compound & symmetry & case & theory & remark & result \\
\hline
cubic Cu (copper) & #225 & Ru_Cu-O_i pair, 108-site supercell & r2SCAN meta-GGA & - & d(Ru–O) in the lowest-energy structure found 2.00 angstrom \\
diamond cubic Si & Fd-3m & Se on Si's site next to a vacancy of Si, charge -1, spin 1/2, about Cs symmetry & DD-PBE0 on HSE06 geometries & sensitive to the k-mesh & combined contribution of all selenium atoms to the net spin magnetisation 0.01 electrons; combined contribution of all silicon atoms to the net spin magnetisation 0.99 electrons \\
substitutional Si_Hf defect at the (110) 180° domain wall of Pca2_1 HfO$_{2}$ & - & with the tetragonal pattern reversed and the polar layers in register, charge 0, defect at (0, 0, 0) of the non-polar parent's cell, one defect per 73 Å² of wall & PBEsol on r2SCAN+rVV10 geometries & not checked against measurements; the wall is held partway through a step, so it depends on the defects' spacing & E$_{bind}$ (defect–wall, positive when attractive) 0.345 eV \\
gas-phase reaction [Zn(SH)2]2 → 2 Zn(SH)2 & - & - & r2SCAN-D4//PBE0-D3(BJ) & not checked against measurements & ΔH_298K of dissociation 105.9 kJ mol⁻¹ \\
bimolecular gas-phase abstraction step H + Hf(CH$_{3}$O)$_{4}$ → Hf(CH$_{3}$O)$_{3}$(HCHO) + H$_{2}$ & - & - & transition-state theory with Eckart tunneling on PBE0-D3(BJ)//ωB97X-D3(BJ) & not checked against measurements & log10(k$_{∞}$/cm³ molecule⁻¹ s⁻¹) at 100 °C -10.6; log10(k$_{∞}$/cm³ molecule⁻¹ s⁻¹) at 200 °C -10.4; log10(k$_{∞}$/cm³ molecule⁻¹ s⁻¹) at 300 °C -10.2; log10(k$_{∞}$/cm³ molecule⁻¹ s⁻¹) at 400 °C -10.0 \\
the aqueous half-reaction [CeCl(H2O)7]³⁺ + e⁻ ⇌ [CeCl(H2O)7]²⁺ & - & - & PBE0-D3(BJ)/SMD//B3LYP-D4 with 12 explicit outer waters & the method's mean absolute error on like measurements is 0.19 V & standard electrode potential relative to the standard hydrogen electrode (SHE) 2.03 V \\
aqueous [CoCl(OH)(H2O)4]⁺ & - & octahedral, singlet & B3LYP-D4/C-PCM with no outer waters & a closed shell was kept, though an open one is lower; a species may have a lower form & highest ν$_{harm}$ 3788 cm^-1 \\
solid HfF$_{4}$ & C2/c & etch reaction HfF4(s) + 2 Hhfac(g) → HfF2(hfac)2(g) + 2 HF(g) & ωB97M-V//r2SCAN+rVV10 & only r2SCAN+rVV10 has a lab check's verdict & overall reaction energy per removed atom 2.14 eV \\
aqueous conversion of [Zr(C2H3O2)2(OH)2(H2O)] (pentagonal bipyramidal, singlet, ligand bound by 4 carboxyl O) to [Zr(C2H3O2)2(OH)2(H2O)2] (octahedral, singlet, ligand bound by 2 carboxyl O) & - & balanced by liquid water; ligand, in any protonation state: acetate & ωB97M-V/SMD//B3LYP-D4 with 12 explicit outer waters and a learned potential's vibrations & not checked against measurements; unsure by about 10 kJ/mol & ΔG°(25 °C) 1.0 kJ mol⁻¹ \\
[Cu(CH$_{2}$N$_{5}$)$_{2}$]− in water & - & linear, singlet, ligand bound by 2 ring N; ligand, in any protonation state: 5-aminotetrazolate & ωB97M-V/SMD//B3LYP-D4 with 12 explicit outer waters & - & net intrinsic atomic orbital charge of the outer-sphere water molecules -0.43 e \\
gas-phase reaction GeMe(OH)3 → GeMe(OH)2 + OH & - & - & PBE0-D3(BJ) & - & d$_{reactant}$(Ge-O), leaving ligand 1.769 angstrom; total Mayer-Wiberg bond order to the leaving ligand 0.78; relaxed stretching force constant of the bond being broken 374 N/m; Bader fragment charge of the leaving ligand before dissociation -0.65 e; electronic dissociation energy to unrelaxed fragments 452 kJ mol⁻¹ \\
wurtzite AlN with Sb on 33.3% of the cation sites & - & stress-free, one quasi-random Al32Sb16N48 cell, single domain & HSE06 hybrid DFT & the same calculation in r2SCAN+rVV10 missed its lab check & piezoelectric strain coefficient d$_{31}$ -0.4 pm/V; piezoelectric strain coefficient d$_{15}$ -2.4 pm/V \\
amorphous SiO$_{2}$ with 4.1 OH per 100 Å² of surface & - & methoxo(methyl)bis(methylcyclopentadienyl)hafnium adsorbed on a full inhibitor layer of butylphosphonic acid (bound by BuPO3H2 + OH* → PC4H10O3* + H2O; 3.4 per nm²), 1.45 nm² cell & transition-state theory on optB88-vdW//r2SCAN+rVV10 & not checked against measurements; one patch of a glass that a learned potential made; the slab has a lower form; with estimated vibrations & Arrhenius parameter E$_{a}$ of molecular desorption at 250 °C 1.13 eV; log10 of the first-order rate constant for molecular desorption in s⁻¹ at 150 °C 5.2; log10 of the first-order rate constant for molecular desorption in s⁻¹ at 250 °C 7.8; log10 of the first-order rate constant for molecular desorption in s⁻¹ at 350 °C 9.6 \\
bare Si0.5Ge0.5(100), with buckled dimers (p(2×2)) & - & etch step CCl4(g) → CCl2 (near the surface, with no covalent bond to it) + Cl (on 1 Ge) + Cl (on 1 Si) (CCl4 breaking its C-Cl bond), 1.22 nm² cell & r2SCAN+rVV10 & one random arrangement of the alloy & μ$_{⊥}$(products adsorbed) − μ$_{⊥}$(initial surface) per cell, positive toward the vacuum -0.32 e Å \\
abstraction MoO$_{2}$I$_{2}$(g) + CH$_{3}$(g) → MoO$_{2}$I(g) + CH$_{3}$I(g) & - & - & ωB97X-D3(BJ) & - & d(Mo-I) for the reacting bond of reactant 1 2.57 angstrom; first-reactant Mayer bond order for the Mo–I bond that undergoes reaction 1.12; q(Mo) (Hirshfeld, reactant 1) 0.75 e \\
loss of NH$_{2}$ from W(NH$_{2}$)$_{3}$ to give W(NH$_{2}$)$_{2}$ in the gas phase & - & - & CCSD(T)//ωB97X-D3(BJ) & not checked against measurements; a ground state's spin is unsure & bond dissociation energy at 0 K 4.09 eV \\
aqueous cleavage of the Si-H bond of SiH(SiH3)2-H (a cluster model of silicon) by HF2⁻ with NH4⁺ & - & 3 further explicit waters, etchant at 1 mol/L, its parts already together, associative path & LC-ωPBE-D3(BJ)/SMD//B3LYP-D4 & this method missed its lab check & Gibbs free energy of association of the separated reactants into the reactant complex at 25 °C 28.7 kJ mol⁻¹; relative Gibbs free energy of TS1 (Si-F bond forming and 2 H transfers, 25 °C, separated reactants set to zero) 75.8 kJ mol⁻¹; Gibbs energy of the addition intermediate at 25 °C measured from the isolated reactants 72.7 kJ mol⁻¹; ΔG(separated reactants → TS2) for Si–H bond cleavage with transfer of H at 25 °C 87.7 kJ mol⁻¹; ΔG of the product complex vs. separated reactants (25 °C) -31.5 kJ mol⁻¹ \\
isolated neutral Sr–Y diatomic system & - & lowest electronic state found, relative to the separate atoms & scalar-relativistic ωB97M-V & not checked against measurements & potential energy of interaction with the atoms 1.3 Å apart 66.85 eV; potential energy of interaction with the atoms 1.4 Å apart 46.64 eV; potential energy of interaction with the atoms 1.5 Å apart 32.80 eV; potential energy of interaction with the atoms 1.6 Å apart 23.13 eV; potential energy of interaction with the atoms 1.8 Å apart 11.72 eV; potential energy of interaction with the atoms 2 Å apart 6.208 eV \\
gas-phase reaction Pb(NEtMe)2 → Pb(NHMe)(NEtMe) + C2H4 & - & - & ωB97M(2)//PBE0-D3(BJ) & not checked against measurements & Δ‡H at 298 K (one step) 250.0 kJ mol⁻¹ \\
amorphous Si3N4 with 4.3 NH2 and 4.3 NH per nm² & - & F atom (bonded to Si of the surface; the higher in binding energy of 2 such) of reacted F2 (split into 2 × F (on Si)), coverage 0.86 per nm² & r2SCAN ΔSCF on r2SCAN+rVV10 geometries & its lab check passed, but had no case like this; one small patch, and a learned potential made the glass; the surface is metastable, as it has a lower form; other products may be lower & F 1s XPS binding energy referred to the vacuum level of the surface before adsorption and calibrated to a single measured peak 690.04 eV \\
interstitial O near the a-HfO$_{2}$/a-In$_{3}$GaZn$_{2}$O$_{8}$ interface & - & 5.9 Å into the amorphous HfO2 from interface 1, bonded to 2 Hf + 1 O at charge +2, bonded to 3 Hf at charge -2 & HISS & one site in one model; includes a wider rearrangement of the stack; the defect moves or rebonds away from this site; not converged with the cell's size; the same calculation in HSE06 missed its lab check & E$_{t}$ − E$_{v}$ (0/-2), a-In$_{3}$GaZn$_{2}$O$_{8}$ 1.95 eV \\
SrAg2Si2 & I4/mmm & - & r2SCAN meta-GGA & not checked against measurements & areal ballistic conductance for transport normal to the (001) plane 0.541 ×10¹⁵ S/m²; areal ballistic conductance for transport normal to the (100) plane 0.452 ×10¹⁵ S/m²; areal ballistic conductance for transport normal to the (110) plane 0.451 ×10¹⁵ S/m²; areal ballistic conductance for transport normal to the (101) plane 0.468 ×10¹⁵ S/m²; areal ballistic conductance for transport normal to the (111) plane 0.456 ×10¹⁵ S/m²; orientation-averaged ballistic conductance per unit area 0.486 ×10¹⁵ S/m² \\
amorphous In-Ga-Zn oxide (In:Ga:Zn = 1:1:2) & - & H atom (neighbours Ga at 1.61 Å (which has 3 O); nearest O at 2.63 and 2.90 Å) at an O vacancy holding one H (charge 0; as H on metal; the missing O was bonded to 1 In, 1 Ga and 2 Zn; nearest metals Ga at 1.8 Å, Zn at 2.3 Å, In at 2.5 Å, Zn at 2.5 Å and Ga at 3.4 Å) & r2SCAN meta-GGA & not checked against measurements; a learned potential made the glass; this form is never the stable one in HSE06 & isotropic ¹H HFCC 44.3 MHz; smallest-magnitude eigenvalue of the ¹H hyperfine matrix 37.2 MHz; second-strongest principal hyperfine coupling to the hydrogen-1 nucleus 37.8 MHz; principal hyperfine parameter A$_{ii}$ of ¹H (largest in magnitude) 57.9 MHz \\
monoclinic Ba$_{3}$Ge$_{2}$N$_{2}$ & #11 & r2SCAN structure, axes b < a < c & r2SCAN + Boltzmann transport with a constant mean free path & not checked against measurements; without dispersion, so weakly bound layers or chains may lie too far apart & Δρ$_{⊥}$/ρ$_{0}$ (orbital, averaged over three axes, Bλ = 100 T·nm) 1.3 %; Δρ$_{⊥}$/ρ$_{0}$ (orbital, averaged over three axes, Bλ = 1000 T·nm) 65 %; orbital Δρ/ρ (B ∥ I, three-axis average, Bℓ = 100 T nm) 1.5 %; orbital Δρ/ρ (B ∥ I, three-axis average, Bℓ = 1000 T nm) 54 % \\
amorphous indium gallium zinc oxide with an atomic ratio of In:Ga:Zn = 3:1:1 & - & O atom (bonded to 4 In; 3.34 Å from the defect) at an O vacancy (charge 0; the missing O was bonded to 4 In; nearest metals In at 1.9 Å, In at 2.0 Å, In at 2.6 Å, In at 2.6 Å and In at 3.6 Å) & LAK on r2SCAN geometries & such values missed their lab check; a learned potential made the glass & ¹⁷O NMR quadrupolar coupling parameter C_Q 2.52 MHz \\
amorphous In-Zn-O with In:Zn = 1:1 & - & random atom, defect-free & LAK ΔSCF on r2SCAN geometries & not checked against measurements; a learned potential made the glass & O 1s XPS binding-energy shift from the element's mean in the defect-free film (32-site average) -0.03 eV; lowest O 1s core-level shift among 32 sites, relative to the mean O 1s binding energy of the defect-free film -0.39 eV; O 1s binding energy minus its mean over O atoms in the defect-free film, highest of 32 sites 0.50 eV; 1σ spread of the O 1s core-level binding-energy shift over 32 sites 0.27 eV; ΔBE(O 1s) vs. the defect-free film's O mean, avg. of the 10 sites bonded to 2 In + 2 Zn 0.15 eV; ΔBE(O 1s) vs. the defect-free film's O mean, avg. of the 9 sites bonded to 3 In + 1 Zn -0.12 eV \\
WOI$_{3}$(ads) → WI$_{3}$(ads) + O(ads) on Si-terminated tetragonal WSi$_{2}$(112) & - & - & harmonic transition-state theory on rev-vdW-DF2 & this method missed its lab check on barriers; the surface itself rearranges; the saddle has no imaginary mode on a rigid slab & log10 of the rate constant of the forward reaction in s⁻¹ at 200 °C 10.2; log10 of the rate constant of the forward reaction in s⁻¹ at 300 °C 10.6; log10 of the rate constant of the forward reaction in s⁻¹ at 400 °C 10.9; log10 of the backward rate constant in site⁻¹ s⁻¹ at 300 °C and unit coverages 2.5 \\
isolated neutral In–Pt diatomic system & - & lowest electronic state found, classical scattering by the repulsive part of the potential, Pt striking In at rest, by laboratory energy & scalar-relativistic r2SCAN & not checked against measurements & nuclear stopping power per unit atomic number density at 270 eV 707 eV Å²; nuclear stopping power per unit atomic number density at 810 eV 1400 eV Å²; nuclear stopping power per unit atomic number density at 2699 eV 2690 eV Å²; nuclear stopping power per unit atomic number density at 8097 eV 4560 eV Å² \\
a free-standing (101) film of 8 cation layers cut from polar orthorhombic (Pca21) Hf0.5Zr0.5O2 & - & polar axis c, Hf and Zr in alternate planes, with 3 H2O taken up on each face per 37 Å² cell & r2SCAN+rVV10 & not checked against measurements; it may have no barrier to the lower form; only metastable & mean bond distance to the cations for 3-coordinate OH on the positively polarised face 2.28 angstrom; mean Bader charge on OH bonded to 3 cations at the positive polar face -0.69 e; avg. H$_{2}$O–cation bond length (H$_{2}$O bound to 1 cation, positive polar face) 2.32 angstrom; Bader charge averaged over H$_{2}$O species bonded to 1 cation at the surface with positive bound charge -0.01 e \\
amorphous Ta$_{2}$O$_{5}$ with 4.7 OH per 100 Å² of surface & - & reaction BuPO3H2 → O2P(OH)Bu* + H* (by O-H scission; BuPO3H2 = butylphosphonic acid), 1.27 nm² cell & rev-vdW-DF2//r2SCAN+rVV10 & r2SCAN+rVV10 missed its lab check on barriers; one patch of a glass that a learned potential made; the slab has a lower form & transition-state energy relative to the adsorbed state 0.25 eV; transition-state level, with the zero of energy at the separated reactants -1.78 eV \\
clean ($\bar{1}$11)-oriented monoclinic ZrO$_{2}$ surface & - & surface O atom (bonded to 2 Zr, and to Si of the adsorbate; 0.1 Å above the adsorbate-free surface's top heavy atom) beside reacted Si2H6 (split into SiH3 (on O) and SiH3 (on Zr)), coverage 0.75 per nm² & r2SCAN on r2SCAN+rVV10 geometries & other products may be lower & O Bader charge (ground state) -1.52 e; final-state Bader charge of O, including the core-hole charge -0.90 e \\
gaseous Ta(O)Me3 & - & name: trimethyloxotantalum & binary-encounter-Bethe (BEB) theory on Hartree-Fock orbitals with an ωB97M-V threshold & not checked against measurements; Hartree-Fock's electronic state may differ from DFT's & Maxwell-averaged electron ionisation rate coefficient ⟨σv⟩ at T$_{e}$ = 2 eV 2.6e-16 m³/s; Maxwell-averaged electron ionisation rate coefficient ⟨σv⟩ at T$_{e}$ = 3 eV 2.4e-15 m³/s; Maxwell-averaged electron ionisation rate coefficient ⟨σv⟩ at T$_{e}$ = 5 eV 1.7e-14 m³/s; Maxwell-averaged electron ionisation rate coefficient ⟨σv⟩ at T$_{e}$ = 10 eV 9.6e-14 m³/s \\